First-principles data

fluorinated monoclinic HfO2(-111) with a surface F density of 18.3 × 10¹⁴ cm⁻², surface Hf atom (bonded to 3 O and 3 F, and to Cl of the adsorbate; 2.2 Å below the adsorbate-free surface's top heavy atom) beside intact adsorbed SiMe3Cl, adsorbate coverage of 0.76 per nm² | r²SCAN on r²SCAN+rVV10 geometries (remark: the surface is metastable, as it has a lower form; a bond of the surface opens) | ground-state partial charge on Hf from Bader analysis 2.65 e | Q_Bader of Hf (final state, incl. core-hole charge) 2.81 e